First-principles data

Calculations on Ga3Al3NAs5 in Pmm2, No. 25 ((001)-plane biaxial strain: +1.6%) with DFT-PBE yield a mean atomic volume of 21.7 Å^3/atom.